Task: estimate the r2SCAN, initial state alone result for AlC₃V₄ MAX phase (element: C).
Answer: mean initial-state estimate of the C 1s binding energy 283.86 eV and range of the initial-state estimates of C 1s over the sites 0.02 eV